{"compound": "La3AuS6", "space_group": "P-1", "method": "r2SCAN+rVV10", "mean Bader charge (La) [e]": 1.94, "mean Bader charge (Au) [e]": 0.42, "mean Bader charge (S) [e]": -1.04}